DFT results

When the point defect Nb_Se in Li4 O5 Se1 (C2/c, monoclinic) (sublattice concentration 1/4) is calculated with DD-RSH-CAM, the net spin magnetization integrated over the cell is 1 Bohr magnetons.
When the point defect O_i^{×} in C15 GdNi2 (24-atom simulation cell) is calculated with r²SCAN (remark: doubtful), the net spin magnetization integrated over the cell is 56.45 Bohr magnetons.
We ran r²SCAN on the point defect Ge_O (site 1 of 3) in Ta2O5 (tantalum(V) oxide) (Pmmn, orthorhombic) (dopant: Ge, 10%) (remark: doubtful: the moment doesn't fit the electron count, so bands are partly filled on this k-mesh) and found that its net spin magnetization integrated over the cell is 0.857 Bohr magnetons and its highest spin moment of any atom is 0.299 Bohr magnetons.
When the point defect C_N (next to 2 Ge) in Ge1 N4 Y2 Zn1 (Pm, monoclinic) (sublattice concentration 1/16) is calculated with r²SCAN+D3(BJ)-ATM, the net spin magnetization integrated over the cell is 1 Bohr magnetons and the highest spin moment of any atom is 0.537 Bohr magnetons.
When the point defect W_Ba in Ba2 La1 O6 Ru1 (R-3, rhombohedral) (sublattice concentration 1/8) is calculated with PBEsol+U (remark: not the ground state), the net spin magnetization integrated over the cell is 8.002 Bohr magnetons and the highest spin moment of any atom is 1.414 Bohr magnetons.
When the point defect Se_N in Ag1 C1 N1 O1 (P21/m, monoclinic) (sublattice concentration 1/12) is calculated with r²SCAN+D3(BJ), the net spin magnetization integrated over the cell is 1 Bohr magnetons and the highest spin moment of any atom is 0.193 Bohr magnetons.
We ran r²SCAN+D4 on the point defect V_K^{×} in KBr3 (potassium tribromide) (R-3m, rhombohedral) (32-atom simulation cell) and found that its net spin magnetization integrated over the cell is 1 Bohr magnetons and its highest spin moment of any atom is 0.051 Bohr magnetons.
When the point defect v_Mo^{×} (next to 6 S) in Mo1 S3 Se1 V1 (P3m1, trigonal) (36-atom simulation cell) is calculated with HISS, the net spin magnetization integrated over the cell is 6.011 Bohr magnetons and the highest spin moment of any atom is 1.270 Bohr magnetons.
When the point defect Ni_Cu in spinel GeCu2O4 (I41/amd, tetragonal) (sublattice concentration 1/8) is calculated with DFT-LDA (remark: not the ground state; doubtful: the run may have ended in a false, metastable or unconverged electronic or spin state), the net spin magnetization integrated over the cell is 0.000 Bohr magnetons and the highest spin moment of any atom is 0.000 Bohr magnetons.
We ran GGA-PBEsol on the point defect Mg_Na in NaC (sodium carbide) (Immm, orthorhombic) (sublattice concentration 1/16) (remark: doubtful) and found that its net spin magnetization integrated over the cell is 0.105 Bohr magnetons and its highest spin moment of any atom is 0.002 Bohr magnetons.
We ran GAM on the point defect Pb_Th^{×} in Pb1 Rb2 S4 Th1 (P2/m, monoclinic) (32-atom simulation cell) (remark: doubtful: the moment doesn't fit the electron count, so bands are partly filled on this k-mesh) and found that its net spin magnetization integrated over the cell is 1.407 Bohr magnetons and its highest spin moment of any atom is 0.129 Bohr magnetons.
We ran RS-DDH on Ta substituting for Se in beta-GaSe (P63/mmc) (1 in 16) and found that its net spin magnetization integrated over the cell is 1 Bohr magnetons and its highest spin moment of any atom is 0.551 Bohr magnetons.
When the point defect v_Se^{×} (next to 3 Mn and 1 V) in Mn2 Se3 V1 (Pm, monoclinic) (24-atom simulation cell) is calculated with rVV10 (remark: doubtful), the net spin magnetization integrated over the cell is 0.300 Bohr magnetons and the highest spin moment of any atom is 3.625 Bohr magnetons.
When the point defect Kr_i^{×} in Mn1 O6 Sr1 Te1 (P312, trigonal) (27-atom simulation cell) is calculated with r²SCAN+rVV10, the net spin magnetization integrated over the cell is 9 Bohr magnetons and the highest spin moment of any atom is 2.675 Bohr magnetons.
When the point defect Co_Ir in Ir1 O4 Sc1 (P21/c, monoclinic) (sublattice concentration 1/8) is calculated with HISS, the net spin magnetization integrated over the cell is 6 Bohr magnetons and the highest spin moment of any atom is 1.334 Bohr magnetons.
We ran r²SCAN on the point defect Hg_Tl (next to 2 At and 4 Br) in At1 Br3 Tl4 (Cmmm, orthorhombic) (sublattice concentration 1/16) and found that its net spin magnetization integrated over the cell is 1 Bohr magnetons and its highest spin moment of any atom is 0.387 Bohr magnetons.
We ran r²SCAN on the point defect V_In^{×} in Al3 Ga2 In1 P6 (P3m1, trigonal) (48-atom simulation cell) (remark: doubtful: the moment doesn't fit the electron count, so bands are partly filled on this k-mesh) and found that its net spin magnetization integrated over the cell is 1.157 Bohr magnetons and its highest spin moment of any atom is 0.431 Bohr magnetons.
When the point defect Sb_Pb in Br1 I1 Pb1 (Pnma, orthorhombic) (sublattice concentration 1/8) is calculated with r²SCAN+rVV10, the net spin magnetization integrated over the cell is 1 Bohr magnetons and the highest spin moment of any atom is 0.489 Bohr magnetons.
We ran r²SCAN on the point defect Nb_Ga (site 2 of 2) in beta-digallium triselenide (sublattice concentration 1/12) and found that its net spin magnetization integrated over the cell is 2 Bohr magnetons and its highest spin moment of any atom is 1.222 Bohr magnetons.
We ran HISS on the point defect V_Ni^{×} (site 2 of 2) in Ni2 O6 Pb1 Pt1 (R3, rhombohedral) (40-atom simulation cell) and found that its net spin magnetization integrated over the cell is 0.250 Bohr magnetons and its highest spin moment of any atom is 1.729 Bohr magnetons.
We ran GGA-PBEsol on the point defect Ce_La in orthorhombic lanthanum yttrium oxide (Pnma, orthorhombic) (sublattice concentration 1/8) and found that its net spin magnetization integrated over the cell is 1 Bohr magnetons and its highest spin moment of any atom is 0.906 Bohr magnetons.
When the point defect V_Sn^{×} in zinc-blende tin carbide (F-43m, cubic) (32-atom simulation cell) is calculated with GGA-PBEsol, the net spin magnetization integrated over the cell is 2 Bohr magnetons and the highest spin moment of any atom is 0.229 Bohr magnetons.
We ran r²SCAN+D3(BJ)-ATM on the point defect Sb_Ga^{×} (site 5 of 8) in As4 Ga8 P1 Sb3 (Cm, monoclinic) (32-atom simulation cell) and found that its net spin magnetization integrated over the cell is 0.048 Bohr magnetons and its highest spin moment of any atom is 0.009 Bohr magnetons.
When the point defect S_O (next to 1 Se and 2 V) in H2 O5 Se1 V1 (P-1, triclinic) (sublattice concentration 1/20) is calculated with mTASK, the net spin magnetization integrated over the cell is 4 Bohr magnetons and the highest spin moment of any atom is 1.323 Bohr magnetons.
We ran vdW-DF-C09 on the point defect Ti_V in ScVO4 (scandium vanadate) (Cmcm, orthorhombic) (sublattice concentration 1/6) and found that its net spin magnetization integrated over the cell is 1 Bohr magnetons and its highest spin moment of any atom is 0.238 Bohr magnetons.
When the point defect Ru_Tc in TcCl3 (technetium trichloride) (R-3m, rhombohedral) (sublattice concentration 1/6) is calculated with r²SCAN+rVV10, the net spin magnetization integrated over the cell is 1 Bohr magnetons.
We ran r²SCAN+rVV10 on a neutral Sr vacancy in SrAlVO5 (C2/c) (32-atom cell) and found that its net spin magnetization integrated over the cell is 2 Bohr magnetons and its highest spin moment of any atom is 0.744 Bohr magnetons.
When a neutral K vacancy (site 2 of 2) in K2TlSbCl6 (R3) (30-atom cell) is calculated with DFT-LDA (remark: doubtful: the moment doesn't fit the electron count, so bands are partly filled on this k-mesh), the net spin magnetization integrated over the cell is 0.556 Bohr magnetons and the highest spin moment of any atom is 0.084 Bohr magnetons.
When the point defect Mn_Ti in tetragonal lead titanium oxide (P4mm, tetragonal) (sublattice concentration 1/8) is calculated with r²SCAN+rVV10, the net spin magnetization integrated over the cell is 3 Bohr magnetons and the highest spin moment of any atom is 2.476 Bohr magnetons.
When the point defect V_Rb^{×} in F6 K1 Mn1 Rb1 (F-43m, cubic) (36-atom simulation cell) is calculated with TASK, the net spin magnetization integrated over the cell is 11 Bohr magnetons and the highest spin moment of any atom is 2.789 Bohr magnetons.
We ran r²SCAN on the point defect V_As^{×} (site 2 of 5) in ordered InP0.375As0.625 (P3m1, trigonal) (48-atom simulation cell) (remark: doubtful) and found that its net spin magnetization integrated over the cell is 0.333 Bohr magnetons and its highest spin moment of any atom is 0.035 Bohr magnetons.
When the point defect P_O in B2 Ba1 Ge1 O6 (R-3, rhombohedral) (sublattice concentration 1/24) is calculated with GGA-PBEsol, the net spin magnetization integrated over the cell is 1 Bohr magnetons and the highest spin moment of any atom is 0.293 Bohr magnetons.